Computed values

COTe (space group No. 160) by vdW-DF2 => heat of formation -0.4 eV atom⁻¹